Simulation summary

According to SevenNet-l3i5 (machine-learned potential), LiErS₂ [#166] has an atomic volume of 20 A^3/atom.
At the r2SCAN meta-GGA level, NbTa₈ [#139] shows an atomic volume of 18 A^3/atom.